When the TS for the homogeneous vapor-phase exchange of ligands that converts IrCl3 and Si2H6 into IrHCl2 and SiH3SiH2Cl (triplet PES) is calculated with ωB97X-D3(BJ), the length of the breaking Ir–Cl bond is 2.38 angstrom, the Mayer bond order of the breaking Ir–Cl bond is 0.56, the length of the breaking Si–H bond is 3.32 angstrom, the Mayer bond order of the breaking Si–H bond is 0.00, the interatomic distance R(Ir-H) of the incipient bond is 1.59 angstrom and the BO_Mayer(Ir–H) of the forming bond is 0.87.
When the pre-reactive complex for gas-phase ligand exchange between IrCl3 and Si2H6 to form IrHCl2 and SiH3SiH2Cl (triplet spin state) is calculated with ωB97X-D3(BJ), the distance between the Ir and Cl atoms whose bond is broken in the reaction is 2.27 angstrom, the MBO of the Ir–Cl bond that breaks in the reaction is 0.94, the distance between the Si and H atoms whose bond is broken in the reaction is 1.68 angstrom, the MBO of the Si–H bond that breaks in the reaction is 0.50, the Ir-H internuclear distance for the bond formed in going from reactants to products is 1.72 angstrom and the Mayer bond order of the Ir–H bond formed in the reaction is 0.42.
When gaseous IrCl2Br2⁺ (singlet, cation of: dibromodichloroiridium) is calculated with ωB97X-D3(BJ), the Ir(center)–Cl(ligand) distance is 2.144 angstrom, the Ir(center)–Br(ligand) distance is 2.282 angstrom, the angle subtended at Ir by two Br atoms is 103 deg, the Br-Ir-Cl bond angle is 109 deg and the angle subtended at Ir by two Cl atoms is 115 deg.
We ran PBE0-D3(BJ) on gaseous IrCl(PF3)2 and found that its d(Ir-Cl), centre to ligand is 2.208 angstrom, its d(Ir-P), centre to ligand is 2.099 angstrom, its q(Ir) of the central atom, IAO is -0.05 e and its Bader partial charge on the Ir centre is 0.03 e.
We ran ωB97X-D3(BJ) on gaseous IrCl3Br (name: bromotrichloroiridium) (remark: a ground state's spin is unsure) and found that its Ir(center)–Cl(ligand) distance is 2.213 angstrom, its d(Ir–Br) is 2.347 angstrom, its minimum Br-Ir-Cl angle is 92 deg, its widest Br–Ir–Cl angle is 159 deg, its smallest ∠(Cl–Ir–Cl) is 92 deg and its maximum bond angle θ(Cl-Ir-Cl) is 161 deg.
We ran ωB97X-D3(BJ) on the gas-phase protolysis Ir(EtCp)(chd) + HCl → Ir(chd)Cl + EtCpH (EtCpH: 1-ethylcyclopentadiene, chd: 1,3-cyclohexadiene) and found that its length of the new iridium–chlorine bond in the first reaction product is 2.24 angstrom, its MBO of the newly formed Ir–Cl bond in product 1 is 0.96, its first product's Hirshfeld charge on iridium is 0.15 e, its H-C bond length in the second product (bond formed by the reaction) is 1.11 angstrom and its MBO(H–C) for the new bond in the second product is 0.92.
When gaseous IrClBr3⁺ (singlet, cation of: tribromochloroiridium) is calculated with ωB97X-D3(BJ), the d(Ir–Cl) is 2.144 angstrom, the Ir(center)–Br(ligand) distance is 2.280 angstrom, the smallest ∠(Br–Ir–Br) is 106 deg, the maximum bond angle θ(Br-Ir-Br) is 107 deg and the Br-Ir-Cl bond angle is 112 deg.
When gaseous IrCl2(NH2)⁺ (doublet, cation of: amidodichloroiridium) is calculated with ωB97X-D3(BJ), the Ir(center)–Cl(ligand) distance is 2.123 angstrom, the d(Ir–N) is 1.787 angstrom, the angle subtended at Ir by two Cl atoms is 132 deg and the Cl-Ir-N bond angle is 114 deg.
When the gas-phase ligand-exchange reaction IrF6 + AlCl3 → IrClF5 + AlCl2F is calculated with ωB97X-D3(BJ), the length of the new iridium–chlorine bond in the first reaction product is 2.19 angstrom, the MBO of the newly formed Ir–Cl bond in product 1 is 1.17, the first product's Hirshfeld charge on iridium is 0.78 e, the Al-F bond length in the second product (bond formed by the reaction) is 1.64 angstrom, the MBO(Al–F) for the new bond in the second product is 1.15 and the Hirshfeld partial charge q(Al) in the second product is 0.64 e.
When gaseous IrCl3Br⁻ (triplet, anion of: bromotrichloroiridium) is calculated with ωB97X-D3(BJ), the Ir(center)–Cl(ligand) distance is 2.272 angstrom, the d(Ir–Br) is 2.402 angstrom, the minimum Br-Ir-Cl angle is 90 deg, the widest Br–Ir–Cl angle is 179 deg, the smallest ∠(Cl–Ir–Cl) is 90 deg and the maximum bond angle θ(Cl-Ir-Cl) is 179 deg.
We ran ωB97X-D3(BJ) on the insertion IrCl3(g) + SiH2(g) → Ir(SiH2Cl)Cl2(g) and found that its separation in the product of the iridium and chlorine atoms whose bond was cleaved is 3.55 angstrom, its Ir–Cl Mayer bond order in the product (broken bond) is 0.04, its new Ir–Si bond length in the product is 2.32 angstrom, its Mayer bond index for the Ir-Si bond formed in the product is 1.01, its new Si–Cl bond length in the product is 2.05 angstrom and its Mayer bond index for the Si-Cl bond formed in the product is 1.16.
When the gas-phase reaction between IrCl3 and CH3 yielding IrCl2 and CH3Cl by abstraction is calculated with ωB97X-D3(BJ), the r(Ir–Cl) of the reacting bond in the first reactant is 2.18 angstrom, the Mayer bond index for the Ir-Cl bond that reacts in the first reactant is 1.14 and the Ir partial charge in the first reactant (Hirshfeld scheme) is 0.28 e.
When gaseous IrCl2(OH)⁺ (doublet, cation of: dichloro(hydroxo)iridium) is calculated with ωB97X-D3(BJ), the Ir(center)–Cl(ligand) distance is 2.104 angstrom, the d(Ir–O) is 1.795 angstrom, the angle subtended at Ir by two Cl atoms is 124 deg, the minimum Cl-Ir-O angle is 117 deg and the widest Cl–Ir–O angle is 118 deg.